Within CHGNet 0.3.0+D3(BJ) (machine-learned potential), C18H8B2N4O4 (P-1, triclinic) (under an applied pressure of 1 GPa) (remark: without LO-TO splitting) is found to have a highest zone-center phonon frequency of 3271 cm-1. Ti3MoAl2 (P4/mmm) was studied in PET-OMat-S (machine-learned potential), where its lowest optical phonon at the zone centre (negative if imaginary) equals 127.6 cm⁻¹.